Simulation summary

r²SCAN+rVV10 gives RuO₄ adsorbed on Ir(111)-(2×2)-O with 0.25 ML O in fcc hollows (molecular adsorption, coverage 0.98 nm⁻²) (remark: not checked against measurements; a bond of the surface opens) an energy of adsorption, negative when adsorption is favorable of -2.50 eV. rev-vdW-DF2//r²SCAN+rVV10 predicts that Nb(NtBu)(NEt2)3 adsorbed on hydroxylated α-Al2O3(0001), with 15.3 bridging OH per nm² (molecular adsorption, coverage 0.73 nm⁻²) (remark: not checked against measurements) has an energy of adsorption, negative when adsorption is favorable of -1.01 eV.